PBE run on ScGa3O6 (space group R3) finished: mean electron effective mass = 0.32 electron masses